Compound & Case & Theory & Remark & Result \\
\hline
gas-phase DI process e⁻ + HfCl(OH)3 → 2e⁻ + HfCl(OH)2⁺ + OH & - & ωB97M-V//ωB97X-D3(BJ) & not checked against measurements & thermochemical threshold E_th(0 K) 12.57 eV \\
amorphous-phase InGaZnO4 & In atom (neighbours O at 2.11, 2.17, 2.20, 2.32 and 2.40 Å; H at 1.82 Å; nearest metal Ga at 3.04 Å; 1.82 Å from the defect) at an O vacancy holding one H (charge -1; as H on metal; the missing O was bonded to 2 In and 1 Ga; nearest metals In at 1.9 Å, In at 2.5 Å, Ga at 3.1 Å, Ga at 3.7 Å and Ga at 3.8 Å) & HSE06 ΔSCF on r2SCAN geometries & not checked against measurements; a learned potential made the glass; it may ionize in a larger cell; metals trap two of the electrons, and in HSE06 such forms are almost never as stable as charge +1; without the cell's charged background, about 0.2 eV higher per unit of positive charge & core-electron binding energy shift ΔCEBE of In 3d from the In mean in the defect-free film -0.54 eV \\
diamond cubic Si & interstitial Au atom (Au_i) & r2SCAN with HSE06 band edges & a lower state may be missing & most positive stable charge state 1 e; lowest stable net charge 0.00 e \\
NH2- and NH-covered beta-phase Si3N4(0001) (6.0 and 6.0 per nm², respectively) & C atom (bonded to H, O and 2 C) of intact adsorbed AlMe2(OiPr), coverage 0.67 per nm² & r2SCAN ΔSCF on r2SCAN+rVV10 geometries & its lab check passed, but had no case like this & C 1s binding energy (referenced to the vacuum level of the adsorbate-free surface, calibrated to one measured line) 290.12 eV \\